Within HSE06 on r2SCAN geometries, a Zn atom (bonded to 4 O; 3.54 Å from the defect) at an O vacancy holding two H (charge 0; as two H on metals; the missing O was bonded to 2 In and 1 Ga; nearest metals Ga at 1.8 Å, In at 2.3 Å, Zn at 2.8 Å, In at 2.9 Å and Zn at 3.5 Å) in melt-quenched amorphous InGaZnO4 (quench rate 270 K/ps) (remark: such values missed their lab check; a learned potential made the glass; includes a lasting rearrangement of the glass) is found to have a quadrupole coupling C_Q of ⁶⁷Zn of -9.6 MHz.